Relaxed structures from a DFT study of a free-standing (110) film of 7 cation layers cut from tetragonal (P42/nmc) HfO2; indexed on a 3.6 × 3.6 × 5.2 Å cell, bare

They can include metastable forms, forms that only their symmetry keeps from distorting, and reference structures, such as a clean host or a free molecule. Many lattices were held, and may come from another functional. Learned potentials proposed many of the starting structures, and made any amorphous part.

A film (14 Hf and 28 O atoms), relaxed in r2SCAN+rVV10:
42
Lattice="5.0421 0 0 0 5.1571 0 0 0 31.7" pbc="T T F"
O 1.298 3.847 7.014
O 3.874 1.097 7.238
Hf 0.115 2.55 7.941
Hf 2.552 5.038 8.121
O 3.621 3.452 8.807
O 1.245 1.251 9.009
O 1.189 3.79 9.568
O 3.588 0.769 9.93
Hf 2.496 2.474 10.485
Hf 0.091 5.01 10.825
O 4.14 3.256 11.408
O 1.462 1.158 11.771
O 1.512 3.703 12.074
O 4.178 0.607 12.603
Hf 0.153 2.465 13.093
Hf 2.485 4.965 13.415
O 3.446 3.07 13.965
O 1.219 1.222 14.447
O 0.991 3.799 14.607
O 3.394 0.269 15.195
Hf 2.577 2.365 15.667
Hf 0.199 0.016 15.999
O 4.413 2.047 16.48
O 1.795 3.724 17.07
O 1.573 1.16 17.227
O 4.312 4.358 17.627
Hf 0.335 2.627 18.234
Hf 2.642 5.103 18.569
O 4.03 1.4 19.118
O 1.119 4.07 19.577
O 1.458 1.521 19.892
O 3.523 4.264 20.288
Hf 4.989 0.446 20.844
Hf 2.211 2.998 21.202
O 3.747 1.741 21.752
O 0.774 4.176 22.108
O 1.077 1.544 22.648
O 3.161 3.914 22.956
Hf 4.574 2.635 23.577
Hf 1.908 0.018 23.771
O 3.392 1.285 24.448
O 0.69 3.906 24.686

A film (14 Hf and 28 O atoms), relaxed in r2SCAN+rVV10:
42
Lattice="5.0421 0 0 0 5.1571 0 0 0 31.6" pbc="T T F"
O 1.23 3.747 6.989
O 3.697 1.334 7.198
Hf 2.414 5.047 7.911
Hf 5.015 2.551 8.087
O 3.942 4.132 8.774
O 1.285 1.189 8.979
O 1.33 3.803 9.545
O 3.976 1.655 9.886
Hf 0.023 5.111 10.459
Hf 2.43 2.576 10.785
O 3.427 4.326 11.372
O 1.069 1.258 11.735
O 1.028 3.855 12.072
O 3.422 1.786 12.536
Hf 2.385 5.141 13.063
Hf 0.03 2.579 13.401
O 4.067 4.382 13.956
O 1.386 1.29 14.41
O 1.424 3.885 14.597
O 4.096 1.855 15.172
Hf 0.046 5.131 15.65
Hf 2.387 2.625 15.984
O 3.319 4.546 16.511
O 1.11 1.214 17.041
O 0.872 3.786 17.125
O 3.291 2.192 17.778
Hf 2.451 0.052 18.236
Hf 0.118 2.43 18.549
O 4.305 0.332 19.009
O 1.651 3.827 19.571
O 1.434 1.263 19.832
O 4.249 3.15 20.254
Hf 0.137 4.999 20.812
Hf 2.53 2.513 21.129
O 3.564 0.735 21.638
O 1.206 3.768 22.079
O 1.244 1.235 22.587
O 3.651 3.457 22.81
Hf 2.572 5.043 23.485
Hf 0.152 2.559 23.673
O 3.895 1.102 24.353
O 1.333 3.849 24.611

A film (14 Hf and 28 O atoms), relaxed in r2SCAN+rVV10:
42
Lattice="5.0421 0 0 0 5.1571 0 0 0 31.7" pbc="T T F"
O 3.835 1.683 7.017
O 1.265 4.221 7.142
Hf 2.602 0.43 7.918
Hf 0.045 2.945 8.028
O 1.199 1.509 8.829
O 3.65 4.125 8.86
O 3.557 1.386 9.656
O 0.961 3.836 9.867
Hf 4.516 5.02 10.612
Hf 2.106 2.404 10.731
O 0.751 1.14 11.475
O 3.628 3.535 11.735
O 3.333 0.925 12.175
O 1.217 3.421 12.501
Hf 4.777 2.11 13.117
Hf 2.491 4.658 13.468
O 1.059 0.871 14.069
O 4.003 3.588 14.439
O 3.672 1.029 14.71
O 1.527 3.689 15.163
Hf 0.141 5.149 15.734
Hf 2.874 2.463 16.066
O 1.833 0.715 16.677
O 4.104 3.942 17.096
O 4.368 1.388 17.195
O 1.901 3.034 17.815
Hf 2.73 5.076 18.308
Hf 0.058 2.733 18.63
O 0.886 4.805 19.109
O 3.537 1.315 19.64
O 3.76 3.878 19.907
O 0.949 1.994 20.321
Hf 0.002 0.15 20.894
Hf 2.662 2.639 21.201
O 1.624 4.415 21.718
O 3.985 1.396 22.154
O 3.95 3.93 22.659
O 1.537 1.698 22.884
Hf 2.614 0.113 23.56
Hf 5.038 2.6 23.746
O 1.294 4.055 24.433
O 3.855 1.312 24.683
